First-principles data

1. cubic InPtScLi (space group F-43m): r2SCAN meta-GGA CIE L* 75, CIELAB a* -3, colour coordinate b* 5, C* 6
2. hexagonal ZnNi3B (space group P63/mmc): r2SCAN meta-GGA CIE L* 77, CIELAB a* 6, colour coordinate b* 23, C* 24
3. tetragonal ZnAu4Pd5 (space group P4/mmm): r2SCAN meta-GGA CIE L* 80, CIELAB a* 2, colour coordinate b* 5, C* 5
4. tetragonal GaIr5Mg2B2 (space group P4/mbm): r2SCAN meta-GGA CIE L* 72, CIELAB a* 2, colour coordinate b* -1, C* 2
5. tetragonal Zr2MgY (space group P4mm): r2SCAN meta-GGA CIE L* 82, CIELAB a* 0.00, colour coordinate b* 5, C* 5
6. tetragonal SnGaIr2Sr (space group P4/nmm): r2SCAN meta-GGA CIE L* 78, CIELAB a* 0.00, colour coordinate b* 1, C* 1
7. tetragonal AlPd5Sc4 (space group P4/mmm): r2SCAN meta-GGA CIE L* 73, CIELAB a* 2, colour coordinate b* 20, C* 20
8. orthorhombic Ru6Nb5Ge (space group Immm): r2SCAN meta-GGA CIE L* 81, CIELAB a* 1, colour coordinate b* -1, C* 1
9. orthorhombic Al2PtY (space group Cmcm): r2SCAN meta-GGA CIE L* 79, CIELAB a* 1, colour coordinate b* 4, C* 4
10. monoclinic PtO5P (space group C2/c): r2SCAN meta-GGA CIE L* 47, CIELAB a* -1, colour coordinate b* -14, C* 14
11. tetragonal Al2PtAcGe (space group I4mm): r2SCAN meta-GGA CIE L* 78, CIELAB a* -1, colour coordinate b* 2, C* 2
12. hexagonal Au2Ag3La3 (space group P-62m): r2SCAN meta-GGA CIE L* 78, CIELAB a* 1, colour coordinate b* 8, C* 8
13. monoclinic ordered NiGe0.25Si0.75 (space group P21/m): r2SCAN meta-GGA CIE L* 77, CIELAB a* -2, colour coordinate b* 5, C* 5
14. hexagonal Al6Sr5 (space group P-6m2): r2SCAN meta-GGA CIE L* 77, CIELAB a* -1, colour coordinate b* 3, C* 3
15. hexagonal GaPd2Ca (space group P63/mmc): r2SCAN meta-GGA CIE L* 76, CIELAB a* 5, colour coordinate b* 2, C* 6
16. orthorhombic Zn3Pt2Ba (space group Cmcm): r2SCAN meta-GGA CIE L* 81, CIELAB a* -1, colour coordinate b* 7, C* 7
17. orthorhombic CoVSc (space group Imma): r2SCAN meta-GGA CIE L* 81, CIELAB a* 1, colour coordinate b* 3, C* 4
18. WRh3 (space group P63/mmc): r2SCAN meta-GGA CIE L* 84, CIELAB a* 0.00, colour coordinate b* -3, C* 3
19. hexagonal Al3AuIr2Hf3 (space group P-62m): r2SCAN meta-GGA CIE L* 77, CIELAB a* 5, colour coordinate b* 0.00, C* 5
20. orthorhombic InRh3Ba3 (space group Cmcm): r2SCAN meta-GGA CIE L* 76, CIELAB a* 1, colour coordinate b* -1, C* 2
21. tetragonal GaIrCoNb (space group I-4m2): r2SCAN meta-GGA CIE L* 79, CIELAB a* 3, colour coordinate b* -2, C* 3
22. rhombohedral Rh8Y3Ca (space group R3m): r2SCAN meta-GGA CIE L* 83, CIELAB a* 6, colour coordinate b* 3, C* 7
23. tetragonal Rh2Cr (space group I4/mmm): r2SCAN meta-GGA CIE L* 87, CIELAB a* -1, colour coordinate b* 3, C* 3
24. LaZn2Ga2 (space group I4/mmm): r2SCAN meta-GGA CIE L* 79, CIELAB a* -1, colour coordinate b* 1, C* 1
25. Rh5Pt4Zn (space group Pmmm): r2SCAN meta-GGA CIE L* 90, CIELAB a* 0.00, colour coordinate b* 3, C* 3
26. rhombohedral Pt3Pd6Ca2Sr (space group R-3m): r2SCAN meta-GGA CIE L* 81, CIELAB a* 0.00, colour coordinate b* 5, C* 5
27. rhombohedral Al4NiCo2 (space group R-3m): r2SCAN meta-GGA CIE L* 76, CIELAB a* 0.00, colour coordinate b* 11, C* 11
28. tetragonal Pt9PdY2 (space group P4/mmm): r2SCAN meta-GGA CIE L* 80, CIELAB a* -3, colour coordinate b* -1, C* 3
29. tetragonal Ir3RuCa2Ge4 (space group P-4m2): r2SCAN meta-GGA CIE L* 79, CIELAB a* -1, colour coordinate b* 4, C* 4
30. trigonal Au2Ag3La4 (space group P-3m1): r2SCAN meta-GGA CIE L* 81, CIELAB a* 4, colour coordinate b* 9, C* 9
31. tetragonal GaCoRh2 (space group P4/mmm): r2SCAN meta-GGA CIE L* 78, CIELAB a* 2, colour coordinate b* 1, C* 2
32. tetragonal Ga3PdNi4Y2 (space group P-4m2): r2SCAN meta-GGA CIE L* 80, CIELAB a* 1, colour coordinate b* 1, C* 2